Simulation summary

We ran r2SCAN+rVV10 on Ba4GeBr3 (P2/c) and found that its mean Bader charge (Ba) is 1.24 e, its mean Bader charge (Ge) is -2.16 e and its mean Bader charge (Br) is -0.94 e.
We ran r²SCAN on ZnAu4Ca5 (No. 123) and found that its mean Bader basin volume (Ca) is 14.1 Å³, its mean Bader basin volume (Au) is 33.5 Å³ and its mean Bader basin volume (Zn) is 31.7 Å³.
We ran r2SCAN+rVV10 on ordered In0.5Al0.5Cl2 (No. 62) and found that its electron density of states mass is 2.7 m_e, its effective density of conduction states at 300 K is 1.1e+20 per cm³, its distance to the next conduction band is 0.00 eV, its hole mass is 2.2 m_e, its hole density of states mass is 4.1 m_e and its effective density of valence states at 300 K is 2.1e+20 per cm³.
We ran r2SCAN+U on Na2MnS2O8 (No. 15) and found that its electrons per atom (filled shells, Mn 3d) is 5.1, its band centre from the valence band top (filled shells, Mn 3d) is -1.91 eV, its electrons per atom (filled shells, S 3p) is 1.2, its band centre from the valence band top (filled shells, S 3p) is -6.99 eV, its electrons per atom (filled shells, O 2p) is 5.0 and its band centre from the valence band top (filled shells, O 2p) is -3.71 eV.